DFT results

compound & symmetry & theory & ΔHf [eV per atom] \\
\hline
MnBi₅GdGe₅Te₁₅ & Cm, #8 & r²SCAN+rVV10 & -0.30 \\